formula & symmetry & case & functional & mean screening shift of Sn 3d5/2 [eV] \\
\hline
Mn$_2$NbSn & Fm-3m & element: Sn & r2SCAN meta-GGA & 0.30 \\